Computed values

compound & system & method & remark & result \\
\hline
bare Ru(0001) & reaction Ru(EtCp)2 → C14H17Ru* + H* (by C-H scission; Ru(EtCp)2 = bis(ethylcyclopentadienyl)ruthenium) at a full inhibitor layer of butanethiol (bound by BuSH → C4H9S* + ½ H2; 5.7 per nm²), less one molecule per cell,, 1.57 nm² cell & optB88-vdW//r2SCAN+rVV10 & not checked against measurements; an unconfirmed saddle & transition-state energy (relative to the separated reactants) 0.33 eV; activation barrier (from the adsorbed state) 1.25 eV; shift of the transition-state energy by the inhibitor (inhibited less uninhibited surface, each at its best site) 2.00 eV \\
a-SiO$_2$ with an OH site density of 4.1 sites/nm² & reaction WF6 → WF5* + F* at a full inhibitor layer of (dimethylamino)trimethylsilane (bound by SiMe3(NMe2) + H* → SiC3H9* + C2H7N; 2.8 per nm²), less one molecule per cell,, supercell area of 1.45 nm² & rev-vdW-DF2//r2SCAN+rVV10 & not checked against measurements; an unconfirmed saddle; one patch of a glass that a learned potential made; the slab has a lower form & transition-state energy (relative to the separated reactants) 0.49 eV; activation barrier (from the adsorbed state) 0.80 eV; shift of the transition-state energy by the inhibitor (inhibited less uninhibited surface, each at its best site) -0.06 eV \\
W(110) (clean surface) & reaction Hf(NMe2)4 → C8H23HfN4* + H* (by C-H scission; Hf(NMe2)4 = tetrakis(dimethylamido)hafnium) at a full inhibitor layer of trimethylamine (bound by NMe3 → C3H8N* + ½ H2; 3.4 per nm²), less one molecule per cell,, supercell area of 1.48 nm² & r2SCAN+rVV10 & not checked against measurements & transition-state energy (relative to the separated reactants) -0.04 eV; activation barrier (from the adsorbed state) 0.86 eV; shift of the transition-state energy by the inhibitor (inhibited less uninhibited surface, each at its best site) 3.58 eV; reaction energy (from the separated reactants to the adsorbed products) -1.50 eV \\
a-Si$_3$N$_4$ with 4.3 NH$_2$/nm² and 4.3 NH/nm² & reaction N-H* + WCl5 → N-WCl4* + HCl at a full inhibitor layer of acetic acid (bound by AcOH + NH2* → C2H3O2* + NH3; 4.3 per nm²), less one molecule per cell,, supercell area of 1.16 nm² & optB88-vdW//r2SCAN+rVV10 & not checked against measurements; an unconfirmed saddle; its edge-sharing tetrahedra may be unusually reactive; one patch of a glass that a learned potential made; the slab has a lower form & transition-state energy (relative to the separated reactants) 0.13 eV; activation barrier (from the adsorbed state) 1.46 eV; shift of the transition-state energy by the inhibitor (inhibited less uninhibited surface, each at its best site) 1.62 eV \\
a-Al$_2$O$_3$ with an OH site density of 7.2 sites/nm² & reaction O-H* + MoOCl4 → O-MoOCl3* + HCl at a full inhibitor layer of (dimethylamino)trimethylsilane (bound by SiMe3(NMe2) + H* → SiC3H9* + C2H7N; 2.7 per nm²), less one molecule per cell,, supercell area of 1.11 nm² & rev-vdW-DF2//r2SCAN+rVV10 & not checked against measurements; one patch of a glass that a learned potential made; the slab has a lower form & transition-state energy (relative to the separated reactants) -0.53 eV; activation barrier (from the adsorbed state) 0.21 eV; shift of the transition-state energy by the inhibitor (inhibited less uninhibited surface, each at its best site) 0.46 eV; reaction energy (from the separated reactants to the adsorbed products) -1.29 eV; reaction energy (from the separated reactants to the separated products) -1.08 eV \\
amorphous HfO2 with 6.7 OH per nm² & reaction Hf(NMe2)4 → HfC8H24N4(H)* (in which the surface's O-H bond parts, with what it took from the surface in brackets; Hf(NMe2)4 = tetrakis(dimethylamido)hafnium) at a full inhibitor layer of acetylacetone (enol) (bound by Hacac + OH* → C5H7O2* + H2O; 3.3 per nm²), less one molecule per cell,, 1.19 nm² cell & r2SCAN+rVV10 & not checked against measurements; from a constrained structure, not a true saddle; one patch of a glass that a learned potential made; the top may be a constrained point on the way into the layer & transition-state energy (relative to the separated reactants) -0.34 eV; shift of the transition-state energy by the inhibitor (inhibited less uninhibited surface, each at its best site) 2.11 eV \\